ordered Mg0.5Zn0.5Te0.25Se0.75 (space group No. 160) | GGA-PBEsol | atomic volume 25.7 Å³ per atom
Li2KAgF4 (space group I-4) | DFT-LDA (remark: doubtful: it relaxed to a cell whose proportions differ from the given one's by over 8%) | atomic volume 12.2 Å³ per atom